DFT results

r2SCAN run on AlGaTh (P-6m2, #187) finished: R at λ = 450 nm = 54 %, R at λ = 550 nm = 54 %, R at λ = 633 nm = 60 %, R at λ = 650 nm = 60 %
r2SCAN run on GaPdRhHf (F-43m, #216) finished: R at λ = 450 nm = 44 %, R at λ = 550 nm = 35 %, R at λ = 633 nm = 34 %, R at λ = 650 nm = 35 %
r2SCAN run on SrScAu2 (P4/mmm) finished: R at λ = 450 nm = 43 %, R at λ = 550 nm = 38 %, R at λ = 633 nm = 46 %, R at λ = 650 nm = 49 %
r2SCAN run on In2Au2CaBa (P-3m1, #164) finished: R at λ = 450 nm = 54 %, R at λ = 550 nm = 63 %, R at λ = 633 nm = 56 %, R at λ = 650 nm = 56 %
r2SCAN run on Sr4CuAg3 (Pmm2) finished: R at λ = 450 nm = 57 %, R at λ = 550 nm = 60 %, R at λ = 633 nm = 65 %, R at λ = 650 nm = 64 %
r2SCAN run on Rh6MoTi (P4/mmm, #123) finished: R at λ = 450 nm = 73 %, R at λ = 550 nm = 70 %, R at λ = 633 nm = 69 %, R at λ = 650 nm = 69 %
r²SCAN+rVV10 run on Bi2AuAs (R-3m, #166) finished: R at λ = 450 nm = 87 %, R at λ = 550 nm = 87 %, R at λ = 633 nm = 88 %, R at λ = 650 nm = 87 %
r2SCAN run on PdZrP (P-62m, #189) finished: R at λ = 450 nm = 45 %, R at λ = 550 nm = 44 %, R at λ = 633 nm = 45 %, R at λ = 650 nm = 45 %
r2SCAN run on Sc2MoB6 (P6/mmm) finished: R at λ = 450 nm = 49 %, R at λ = 550 nm = 48 %, R at λ = 633 nm = 52 %, R at λ = 650 nm = 52 %
r2SCAN run on Ga3AuMg2 (Pmm2, #25) finished: R at λ = 450 nm = 72 %, R at λ = 550 nm = 76 %, R at λ = 633 nm = 75 %, R at λ = 650 nm = 75 %
r2SCAN run on Gd (Cmme, #67) finished: R at λ = 450 nm = 48 %, R at λ = 550 nm = 54 %, R at λ = 633 nm = 57 %, R at λ = 650 nm = 57 %
r2SCAN run on Ti3TaC4 (Pm-3m) finished: R at λ = 450 nm = 45 %, R at λ = 550 nm = 43 %, R at λ = 633 nm = 40 %, R at λ = 650 nm = 39 %
r2SCAN run on Au2InBi (R-3m) finished: R at λ = 450 nm = 78 %, R at λ = 550 nm = 78 %, R at λ = 633 nm = 82 %, R at λ = 650 nm = 82 %
r2SCAN run on Al4AuSc5 (P4/mmm, #123) finished: R at λ = 450 nm = 53 %, R at λ = 550 nm = 56 %, R at λ = 633 nm = 59 %, R at λ = 650 nm = 59 %
r2SCAN run on NdB6 (Pm-3m, #221) finished: R at λ = 450 nm = 25 %, R at λ = 550 nm = 11 %, R at λ = 633 nm = 20 %, R at λ = 650 nm = 39 %
r2SCAN run on SrPt5Au7 (Imm2) finished: R at λ = 450 nm = 51 %, R at λ = 550 nm = 55 %, R at λ = 633 nm = 59 %, R at λ = 650 nm = 60 %
r2SCAN run on AlAuTm (Pnma, #62) finished: R at λ = 450 nm = 46 %, R at λ = 550 nm = 54 %, R at λ = 633 nm = 55 %, R at λ = 650 nm = 55 %
r2SCAN run on Al4La3Ge4 (C2/m, #12) finished: R at λ = 450 nm = 52 %, R at λ = 550 nm = 51 %, R at λ = 633 nm = 55 %, R at λ = 650 nm = 56 %
r2SCAN run on ScNiRhIr (Pmmm) finished: R at λ = 450 nm = 58 %, R at λ = 550 nm = 58 %, R at λ = 633 nm = 58 %, R at λ = 650 nm = 60 %
r2SCAN run on Ba2Sr2Ga3 (C2/m) finished: R at λ = 450 nm = 50 %, R at λ = 550 nm = 56 %, R at λ = 633 nm = 57 %, R at λ = 650 nm = 57 %
r2SCAN run on CaMgIn3 (I-4m2) finished: R at λ = 450 nm = 63 %, R at λ = 550 nm = 59 %, R at λ = 633 nm = 61 %, R at λ = 650 nm = 60 %
r2SCAN run on Ir2MgSr2 (Immm, #71) finished: R at λ = 450 nm = 41 %, R at λ = 550 nm = 45 %, R at λ = 633 nm = 47 %, R at λ = 650 nm = 47 %
r2SCAN run on Pd9Cu3B5 (P-62m) finished: R at λ = 450 nm = 49 %, R at λ = 550 nm = 57 %, R at λ = 633 nm = 58 %, R at λ = 650 nm = 58 %
r2SCAN run on Sr2Ag4Ga3Sn (P-4m2) finished: R at λ = 450 nm = 61 %, R at λ = 550 nm = 68 %, R at λ = 633 nm = 72 %, R at λ = 650 nm = 72 %
r2SCAN run on TaVPd (P4/nmm) finished: R at λ = 450 nm = 57 %, R at λ = 550 nm = 57 %, R at λ = 633 nm = 58 %, R at λ = 650 nm = 57 %
r2SCAN run on Rh12Zr2Si7 (P-3, #147) finished: R at λ = 450 nm = 52 %, R at λ = 550 nm = 57 %, R at λ = 633 nm = 58 %, R at λ = 650 nm = 58 %
r2SCAN run on Mg3PdGa (Pmmn) finished: R at λ = 450 nm = 74 %, R at λ = 550 nm = 70 %, R at λ = 633 nm = 69 %, R at λ = 650 nm = 69 %
r2SCAN run on Sc2SbS (R-3m, #166) finished: R at λ = 450 nm = 41 %, R at λ = 550 nm = 39 %, R at λ = 633 nm = 36 %, R at λ = 650 nm = 36 %
r²SCAN+rVV10 run on TbSb (Fm-3m) finished: R at λ = 450 nm = 38 %, R at λ = 550 nm = 38 %, R at λ = 633 nm = 39 %, R at λ = 650 nm = 39 %
r2SCAN run on ScNbAl2 (P4/mmm) finished: R at λ = 450 nm = 47 %, R at λ = 550 nm = 48 %, R at λ = 633 nm = 52 %, R at λ = 650 nm = 52 %
r2SCAN run on Sc5O6 (C2/m, #12) finished: R at λ = 450 nm = 39 %, R at λ = 550 nm = 69 %, R at λ = 633 nm = 75 %, R at λ = 650 nm = 76 %
r2SCAN run on Ga2AgY2 (P4/mbm, #127) finished: R at λ = 450 nm = 41 %, R at λ = 550 nm = 44 %, R at λ = 633 nm = 55 %, R at λ = 650 nm = 56 %